Crystal & Symmetry & Functional & Result \\
\hline
tetragonal Ta-Mo-Ir compound TaMoIr₂ & I4/mmm & r2SCAN & mean imaginary part of the interband dielectric function from 800 to 2500 nm 20 \\
tetragonal IrLaPO & P4/nmm & r2SCAN & unscreened Drude plasma energy 3.31 eV; minimum principal-axis bare plasma energy ħω_p,min 0.66 eV; energy of the lowest plasmon mode 4.40 eV; onset of interband transitions 0.47 eV; above-plasmon transparency window width 0.00 eV; α_s (opaque sample) 64 % \\